Simulation summary

Within LAK on r2SCAN geometries, AlAs (F-43m) at 6.25% Sn occupancy of the Al site (1.4×10²¹ Sn atoms per cm³) (periodic dopants in charge state q = 0, undoped lattice parameters from r2SCAN, w/o SOC) (remark: not checked against measurements; its carriers are neither clearly free nor bound) is found to have a mean energy of the majority-spin Sn s level in the conduction band (above the valence band edge) of 2.31 eV, a bottom of the majority-spin Sn s level in the conduction band (above the valence band edge) of 2.07 eV, a top of the majority-spin Sn s level in the conduction band (above the valence band edge) of 2.57 eV, a filling of the majority-spin Sn s level in the conduction band of 62 % and a share on Sn of the majority-spin Sn s level in the conduction band of 30 %.